Simulation summary

Compound & System & Method & Remark & Result \\
\hline
H$_{2}$O adsorption complex on clean Ir(111) & adsorbed without dissociation, 0.98/nm² & RPA@PBEsol//r2SCAN+rVV10 & this method missed its lab check & energy of adsorption, negative when adsorption is favorable -0.37 eV \\
SiMe4 adsorbed on bare α-quartz SiO2(0001), closed by siloxane bridges & adsorbed without dissociation, 0.70/nm² & rev-vdW-DF2//r2SCAN+rVV10 & not checked against measurements & energy of adsorption, negative when adsorption is favorable -0.28 eV \\
acetic acid adsorbed on fluorinated anatase TiO2(101), with 5.2 terminal F and 5.2 bridging F per nm² & adsorbed without dissociation, 0.86/nm² & r2SCAN+rVV10 & not checked against measurements & energy of adsorption, negative when adsorption is favorable -0.72 eV \\
HNEtMe adsorbed on hydroxylated monoclinic ZrO2(-111), with 4.5 bridging OH per nm² & adsorbed without dissociation, 0.75/nm² & r2SCAN+rVV10 & not checked against measurements & energy of adsorption, negative when adsorption is favorable -1.36 eV \\
HF adsorbed on fluorinated β-Ga2O3(010), with 2.9 terminal F and 8.7 bridging F per nm² & coverage 0.73 per nm², intact & HSE06-D3//r2SCAN+rVV10 & not checked against measurements; the surface is metastable, as it has a lower form & energy of adsorption, negative when adsorption is favorable -1.18 eV \\
H$_{2}$S/monolayer WS$_{2}$, freestanding & adsorbed without dissociation, 0.72/nm² & RPA@PBEsol//r2SCAN+rVV10 & not checked against measurements & energy of adsorption, negative when adsorption is favorable -0.12 eV \\
Si$_{2}$Cl$_{6}$ on the Si-terminated IrSi(011) surface (axes b < a < c) & - & rev-vdW-DF2 & this method missed its lab check & E$_{ad}$ (negative = bound) -0.56 eV; energy of formation from HCl(g), SiH$_{4}$(g) and H$_{2}$(g) -5.31 eV \\
TMI on a clean Mo(110) surface & adsorbed without dissociation, 0.89/nm² & RPA@PBEsol//r2SCAN+rVV10 & not checked against measurements; partly dissociated, with a bond stretched by over 18%; at best metastable, as a reacted form is lower in r2SCAN+rVV10 & energy of adsorption, negative when adsorption is favorable -1.65 eV \\